Simulation summary

## orthorhombic strontium difluoride
r2SCAN meta-GGA results
hole eff. mass (directional harmonic avg.): 2.323 mₑ

## NaOH in R3m, +0.75% shear strain between [0001] and [11-20]
AM05 results
strain energy: 0.046 meV per atom
shearing stress: 0.194 GPa

## Li9Sn4 in P6_3/mmc, +1.6% biaxial strain parallel to (0001), zero out-of-plane strain
PBE+D3 results
density of states N(E) averaged over approximately EF ± 0.4 eV: 0.238 states/eV per atom

## Ba2ZrTiO6 in P4/mmm, under uniaxial strain of -1% in the [110] direction
PET-MAD-S 1.6 (machine-learned potential) results
volume: 13.8 Å^3/atom

## Pd2Ni2SnSi3 in Pm
PET-OMat-S (machine-learned potential) results
heat of formation: -0.40 eV/atom

## HfGeTi2O8 in Pmm2, (001)-plane biaxial strain: -3%
SCAN results
hole eff. mass (directional harmonic avg.): 2.338 mₑ

## MgCdAlGa3O8 in R3m
DFT-LDA results
remark: doubtful
hole eff. mass (directional harmonic avg.): 1.135 mₑ

## Zn2In2O5, atomically thin sheet, at the lattice parameters of Cd2In2O5
RPBE results
electron affinity: 6.04 eV

## PdPtCo2O4 in C2/m, +1% uniaxial strain along [001]
PET-OMat-S (machine-learned potential) results
volume: 10.6 Å^3/atom

## Sn3STe2 in I4/mmm
DFT (PBEsol) results
ρ: 6.202 g/cm^3
mean NN distance: 2.953 Å
a: 4.341 Å
unit-cell parameter c: 18.28 Å
avg. 1NN shell distance (Sn site): 3.020 Å

## Ge4Si3C in P3m1
MS2 results
computed band gap Eg: 0.00 eV

## hcp copper
DFT (PBE) results
remark: doubtful
ρ: 8.787 g/cm^3
observed: Cu (fcc, Fm-3m): density 8.9 g/cm³ (298 K)

## Ba2ZrPbO6 in Fm-3m, (111)-plane biaxial strain: +2%
DFT (PBE) results
strain energy: 8.935 meV per atom
average in-plane stress (σxx + σyy)/2 (tensile > 0): 4.598 GPa

## MgZnHf2O6 in R3, (11-20)-plane biaxial strain: -0.5%
DFT (PBEsol) results
volume: 11.3 Å^3/atom

## Mg14MoGa in Amm2
PW91 results
remark: doubtful: it includes the strain energy of another functional's geometry
heat of formation: 0.08 eV/atom

## MoTe2 in Pnnm
DFT (PBEsol) results
remark: doubtful
density of states N(E) averaged over approximately EF ± 0.2 eV: 0.286 states/eV per atom

## NdNiAl3 in Pm-3m
DFT (PBE) results
a: 6.486 Å

## ZrWTi2C4 in R-3m, (0001)-plane biaxial strain: -1.5%
DFT (PBEsol) results
volume: 10.4 Å^3/atom

## Cd2MgZnS4 in P222_1
PBE0@PBE results
computed band gap Eg: 3.60 eV

## SiCO4 in P2, (001)-plane biaxial strain: +1.5%
SevenNet-0 (machine-learned potential) results
lowest zone-center optical phonon frequency (negative if imaginary): 86.89 1/cm

## body-centered cubic titanium
PET-OMat-S (machine-learned potential) results
energy relative to hcp: 100.5 meV per atom

## Ba4As3 in I-43d, under uniaxial strain of -1.5% in the [001] direction
PBE+D4 results
density of states N(E) averaged over approximately EF ± 0.4 eV: 0.657 states/eV per atom
strain energy: 1.421 meV per atom
axial stress under uniaxial loading (tensile positive): -0.885 GPa

## Mn2S3O8 in C2/c
PBE+U results
volume: 16.7 Å^3/atom

## ThNiPb in P-62m
AM05 results
remark: doubtful: it includes the strain energy of another functional's geometry
heat of formation: -0.36 eV/atom